First-principles data

HSE06 predicts that Sn_Si–N_Si in Si (charge 0, spin 1/2, about C3v symmetry, nucleus: Si with 4 Si at 2.35 to 2.36 Å, 7.78 Å from the atom with the most spin, mean of 3 alike) (remark: the isotropic part lacks core polarization) has an isotropic ²⁹Si hyperfine coupling a of -7.15 MHz and an axial ²⁹Si hyperfine coupling b (A∥ = a + 2b) of -0.60 MHz.